DFT results

Formula, Space group, Method, Calculated bandgap [eV]
YPS, "P21/m, monoclinic", r2SCAN, 0.44